Q: What does rev-vdW-DF2 give for an ordered monolayer of the alkyne C14H26 (R-C≡CH → RCC* + ½ H2, R = dodecyl) on Cu(100) (clean surface) (coverage 3.94 molecules nm⁻², 1 per surface cell) (remark: this kind of calculation missed its lab check; such changes were mostly too negative)?
A: The ΔWF upon coating is -1.55 eV.

Task: estimate the r2SCAN+rVV10 on rev-vdW-DF2 geometries result for an ordered monolayer of the amine C8H19N (R-NH2 → RNH2*, R = octyl) on bare monoclinic HfO$_2$(001) substrate (coverage 3.79 molecules nm⁻², 1 per surface cell) (remark: this kind of calculation missed its lab check; such changes were mostly too negative).
Answer: coating-induced vacuum level shift without band bending -2.53 eV

Task: estimate the rev-vdW-DF2 result for an ordered monolayer of the alcohol C4H10O (R-OH → RO* + H*, R = butyl, H* on a surface anion) on bare α-Al2O3(0001) (3.41 molecules per nm², 2 per cell) (remark: this kind of calculation missed its lab check; such changes were mostly too negative; protons moved, so the layer isn't quite the equation's product; a surface atom has sunk, which raises the work function, and another form may be as low).
Answer: coating-induced vacuum level shift without band bending -0.34 eV

Task: estimate the rev-vdW-DF2 result for an ordered monolayer of the phosphonic acid C6H2F5O3P (R-PO(OH)2 → RPO3H* + H*, R = pentafluorophenyl, H* on a surface anion) on pristine (111) face of Cu$_2$O (coverage 2.15 molecules nm⁻², 2 per surface cell) (remark: this kind of calculation missed its lab check; such changes were mostly too negative; a non-stoichiometric surface may be more stable; a proton has passed between the heads, so the equation gives their average form; includes a rearrangement of the surface).
Answer: coating-induced vacuum level shift without band bending 0.49 eV

Q: What does optB88-vdW on rev-vdW-DF2 geometries give for an ordered monolayer of the thiol C11H22S (R-SH → RS* + H*, R = undec-10-enyl, H* on a surface anion) on bare anatase TiO2(101) (5.17 molecules per nm², 2 per cell) (remark: this kind of calculation missed its lab check; such changes were mostly too negative; protons moved, so the layer isn't quite the equation's product)?
A: The coating-induced vacuum level shift without band bending is -1.07 eV.

Q: What does optB88-vdW on rev-vdW-DF2 geometries give for an ordered monolayer of the phosphonic acid C18H39O3P (R-PO(OH)2 → RPO3H* + ½ H2, R = octadecyl) on Mo(110) (clean surface) (coverage 3.58 molecules nm⁻², 1 per surface cell) (remark: this kind of calculation missed its lab check; such changes were mostly too negative; noisy by about 0.05 eV)?
A: The ΔWF upon coating is -1.84 eV.